Calculations on As2TeSe2 in C2/m, No. 12 with r2SCAN yield an enthalpy of formation of -0.1 eV/atom.